Formula & System & Theory & Remark & Bond length d(Cl-H) [Å] & Bond length between adsorbate Cl and surface Rh [Å] & Height z (z = 0 at the top heavy atom of the adsorbate-free surface) [Å] \\
\hline
bare Rh(111) & Cl atom (bonded to H, and to Rh of the surface) of intact adsorbed HCl, coverage 1.01 per nm² & r2SCAN+rVV10 & at best metastable, as a reacted form is lower & 1.29 & 2.52 & 2.6 \\